Simulation summary

Compound; Symmetry; Method; Modulus of rigidity [GPa]; E-modulus [GPa]
La7PdTa7MoO32; P1; r2SCAN meta-GGA; 66; 171